- gaseous Ca(allyl)2⁻, doublet, anion of: bis(allyl)calcium: ωB97X-D3(BJ) smallest calcium–carbon internuclear separation (central atom to ligand) 2.598 Å, longest centre–ligand distance r_max(Ca–C) 2.639 Å, allyl-Ca-allyl angle 120 degrees